First-principles data

Ni₂MnGe (space group No. 63)
functional: r2SCAN
lightness (L*): 76
redness (a*): 0.00
CIELAB b*: 3
chroma C*: 3

Sr2Pt3InGe4 (space group P-4m2)
functional: r2SCAN
lightness (L*): 75
redness (a*): -3
CIELAB b*: 1
chroma C*: 3

HfNbMo (space group No. 74)
functional: r2SCAN
lightness (L*): 84
redness (a*): -3
CIELAB b*: 1
chroma C*: 3

PdCu₂Al₄ (space group No. 139)
functional: r2SCAN
lightness (L*): 83
redness (a*): -2
CIELAB b*: -1
chroma C*: 3

SrPd₄CuSn₂ (space group No. 166)
functional: r2SCAN
lightness (L*): 79
redness (a*): 1
CIELAB b*: 10
chroma C*: 10

Sc₆SbSe₅ (space group No. 12)
functional: r2SCAN
lightness (L*): 50
redness (a*): 7
CIELAB b*: -13
chroma C*: 15

La3Cu4Sn4 (space group Immm)
functional: r2SCAN
lightness (L*): 76
redness (a*): 0.00
CIELAB b*: -1
chroma C*: 1

Ca3Y5Se8 (space group R-3m)
functional: r2SCAN
lightness (L*): 49
redness (a*): 37
CIELAB b*: 31
chroma C*: 48

EuAgBi (space group P63/mmc)
functional: r2SCAN+rVV10
lightness (L*): 78
redness (a*): -5
CIELAB b*: 1
chroma C*: 5

Ca3Sn (space group P63/mmc)
functional: r2SCAN
lightness (L*): 79
redness (a*): -9
CIELAB b*: 6
chroma C*: 10

LaRuSiN (space group No. 129)
functional: r2SCAN
lightness (L*): 66
redness (a*): -7
CIELAB b*: 0.00
chroma C*: 7

W₅P₄ (space group No. 87)
functional: r2SCAN
lightness (L*): 76
redness (a*): 1
CIELAB b*: 3
chroma C*: 3